{"formula": "As1 Cs1 Hg4 P2", "sg": "P4/mmm", "xc": "DFT-PBEsol", "bulk modulus [GPa]": 27}